First-principles data

Compound & Space group & Theory & Remark & Result & expt. \\
\hline
K2Zr(BO3)2 & R-3m & DFT (r2SCAN) & - & maximum phonon frequency 1397 1/cm; ω$_{LO}$,max at Γ 1396 1/cm; average phonon frequency 467 1/cm; equivalent Debye temperature for the first phonon frequency moment 895 K; largest gap in the phonon spectrum 224 1/cm; E$_{ZPE}$ 86.8 meV per atom & - \\
KSbSeS & P$\bar{1}$, No. 2 & r2SCAN+rVV10 & - & maximum phonon frequency 343 1/cm; ω$_{LO}$,max at Γ 341 1/cm; average phonon frequency 138 1/cm; equivalent Debye temperature for the first phonon frequency moment 266 K; largest gap in the phonon spectrum 67 1/cm; E$_{ZPE}$ 25.8 meV per atom & - \\
RbBeF3 & P212121 & DFT (r2SCAN) & - & maximum phonon frequency 1016 1/cm; ω$_{LO}$,max at Γ 1016 1/cm; average phonon frequency 334 1/cm; equivalent Debye temperature for the first phonon frequency moment 640 K; largest gap in the phonon spectrum 64 1/cm; E$_{ZPE}$ 62.0 meV per atom & - \\
AlAu & Pnma, No. 62 & DFT (r2SCAN) & - & maximum phonon frequency 329 1/cm; average phonon frequency 163 1/cm; equivalent Debye temperature for the first phonon frequency moment 314 K; largest gap in the phonon spectrum 69 1/cm; E$_{ZPE}$ 30.4 meV per atom; c$_{v}$ at 298 K 0.208 J/(g K) & - \\
VMn$_{2}$F$_{6}$ & P4$_{2}$/mnm, No. 136 & r2SCAN+U & - & maximum phonon frequency 511 1/cm; ω$_{LO}$,max at Γ 511 1/cm; average phonon frequency 256 1/cm; equivalent Debye temperature for the first phonon frequency moment 491 K; largest gap in the phonon spectrum 0 1/cm; E$_{ZPE}$ 47.6 meV per atom & - \\
CdNi$_{4}$Dy & F$\bar{4}$3m, No. 216 & DFT (r2SCAN) & - & maximum phonon frequency 299 1/cm; average phonon frequency 162 1/cm; equivalent Debye temperature for the first phonon frequency moment 312 K; largest gap in the phonon spectrum 12 1/cm; E$_{ZPE}$ 30.2 meV per atom; c$_{v}$ at 298 K 0.278 J/(g K) & - \\
AlNa$_{3}$As$_{2}$ & Ibam, No. 72 & DFT (r2SCAN) & - & maximum phonon frequency 367 1/cm; average phonon frequency 163 1/cm; equivalent Debye temperature for the first phonon frequency moment 313 K; largest gap in the phonon spectrum 11 1/cm; E$_{ZPE}$ 30.3 meV per atom; c$_{v}$ at 298 K 0.572 J/(g K) & - \\
monoclinic lanthanum scandium borate & C2/c, No. 15 & DFT (r2SCAN) & - & maximum phonon frequency 1426 1/cm; ω$_{LO}$,max at Γ 1426 1/cm; average phonon frequency 521 1/cm; equivalent Debye temperature for the first phonon frequency moment 999 K; largest gap in the phonon spectrum 209 1/cm; E$_{ZPE}$ 96.8 meV per atom & - \\
FeTi2O2(PO4)2 & P21/c & r2SCAN+U & - & maximum phonon frequency 1214 1/cm; ω$_{LO}$,max at Γ 1211 1/cm; average phonon frequency 474 1/cm; equivalent Debye temperature for the first phonon frequency moment 910 K; largest gap in the phonon spectrum 165 1/cm; E$_{ZPE}$ 88.2 meV per atom & - \\
PrFeGe3 & I4mm & DFT (r2SCAN) & - & maximum phonon frequency 312 1/cm; average phonon frequency 156 1/cm; equivalent Debye temperature for the first phonon frequency moment 299 K; largest gap in the phonon spectrum 44 1/cm; E$_{ZPE}$ 29.0 meV per atom; c$_{v}$ at 298 K 0.284 J/(g K) & - \\
Al2GeO & I-42d & DFT (r2SCAN) & has imaginary modes; may be too low, without LO-TO splitting & maximum phonon frequency 499 1/cm & - \\
Cd$_{2}$K$_{2}$O$_{3}$ & P2$_{1}$/c, No. 14 & DFT (r2SCAN) & - & maximum phonon frequency 587 1/cm; ω$_{LO}$,max at Γ 587 1/cm; average phonon frequency 211 1/cm; equivalent Debye temperature for the first phonon frequency moment 405 K; largest gap in the phonon spectrum 31 1/cm; E$_{ZPE}$ 39.3 meV per atom & - \\
AlN (aluminium nitride) & R3m, No. 160 & DFT (r2SCAN) & - & maximum phonon frequency 915 1/cm; ω$_{LO}$,max at Γ 915 1/cm; average phonon frequency 532 1/cm; equivalent Debye temperature for the first phonon frequency moment 1021 K; largest gap in the phonon spectrum 46 1/cm; E$_{ZPE}$ 99.0 meV per atom & AlN (hexagonal, P63mc): Debye temperature = 950 K (from elastic constants, from polycrystalline elastic constants); AlN (wurtzite, P63mc): zone-centre LO phonon = 888 cm⁻¹ (A1 (E parallel to c)) \\
low-temperature monoclinic barium bismuth oxide & P2$_{1}$/c, No. 14 & DFT (r2SCAN) & - & maximum phonon frequency 570 1/cm; average phonon frequency 224 1/cm; equivalent Debye temperature for the first phonon frequency moment 430 K; largest gap in the phonon spectrum 0 1/cm; E$_{ZPE}$ 41.7 meV per atom; c$_{v}$ at 298 K 0.279 J/(g K) & - \\
Pt$_{2}$LaB & P6$_{2}$22, No. 180 & DFT (r2SCAN) & - & maximum phonon frequency 628 1/cm; average phonon frequency 199 1/cm; equivalent Debye temperature for the first phonon frequency moment 381 K; largest gap in the phonon spectrum 244 1/cm; E$_{ZPE}$ 36.9 meV per atom; c$_{v}$ at 298 K 0.165 J/(g K) & - \\
GaZn$_{2}$AgO$_{4}$ & I$\bar{4}$2m, No. 121 & DFT (r2SCAN) & - & maximum phonon frequency 664 1/cm; ω$_{LO}$,max at Γ 664 1/cm; average phonon frequency 307 1/cm; equivalent Debye temperature for the first phonon frequency moment 590 K; largest gap in the phonon spectrum 72 1/cm; E$_{ZPE}$ 57.2 meV per atom & - \\
AuZnF$_{5}$ & P$\bar{1}$, No. 2 & DFT (r2SCAN) & - & maximum phonon frequency 643 1/cm; ω$_{LO}$,max at Γ 643 1/cm; average phonon frequency 266 1/cm; equivalent Debye temperature for the first phonon frequency moment 509 K; largest gap in the phonon spectrum 135 1/cm; E$_{ZPE}$ 49.4 meV per atom & - \\
MoZr$_{2}$O$_{6}$ & P$\bar{1}$, No. 2 & r2SCAN+U & - & maximum phonon frequency 779 1/cm; average phonon frequency 377 1/cm; equivalent Debye temperature for the first phonon frequency moment 724 K; largest gap in the phonon spectrum 13 1/cm; E$_{ZPE}$ 70.2 meV per atom; c$_{v}$ at 298 K 0.450 J/(g K) & - \\
Sn$_{2}$Zn$_{2}$AsP$_{3}$ & C2, No. 5 & DFT (r2SCAN) & - & maximum phonon frequency 352 1/cm; ω$_{LO}$,max at Γ 352 1/cm; average phonon frequency 204 1/cm; equivalent Debye temperature for the first phonon frequency moment 391 K; largest gap in the phonon spectrum 61 1/cm; E$_{ZPE}$ 37.9 meV per atom & - \\
IrSrP & P2$_{1}$3, No. 198 & DFT (r2SCAN) & - & maximum phonon frequency 417 1/cm; average phonon frequency 186 1/cm; equivalent Debye temperature for the first phonon frequency moment 358 K; largest gap in the phonon spectrum 108 1/cm; E$_{ZPE}$ 34.7 meV per atom; c$_{v}$ at 298 K 0.221 J/(g K) & - \\
As$_{2}$Te$_{2}$S & P$\bar{1}$, No. 2 & r2SCAN+rVV10 & - & maximum phonon frequency 370 1/cm; ω$_{LO}$,max at Γ 370 1/cm; average phonon frequency 142 1/cm; equivalent Debye temperature for the first phonon frequency moment 272 K; largest gap in the phonon spectrum 79 1/cm; E$_{ZPE}$ 26.4 meV per atom & - \\
WUB$_{4}$ & Cmmm, No. 65 & DFT (r2SCAN) & - & maximum phonon frequency 897 1/cm; average phonon frequency 449 1/cm; equivalent Debye temperature for the first phonon frequency moment 862 K; largest gap in the phonon spectrum 164 1/cm; E$_{ZPE}$ 83.5 meV per atom; c$_{v}$ at 298 K 0.216 J/(g K) & - \\
ScLaSi & I4/mmm, No. 139 & DFT (r2SCAN) & - & maximum phonon frequency 268 1/cm; average phonon frequency 161 1/cm; equivalent Debye temperature for the first phonon frequency moment 309 K; largest gap in the phonon spectrum 0 1/cm; E$_{ZPE}$ 29.9 meV per atom; c$_{v}$ at 298 K 0.333 J/(g K) & - \\
Sc$_{2}$Ni$_{2}$O$_{7}$ & Fd$\bar{3}$m, No. 227 & r2SCAN+U & - & maximum phonon frequency 766 1/cm; average phonon frequency 424 1/cm; equivalent Debye temperature for the first phonon frequency moment 814 K; largest gap in the phonon spectrum 0 1/cm; E$_{ZPE}$ 78.9 meV per atom; c$_{v}$ at 298 K 0.604 J/(g K) & - \\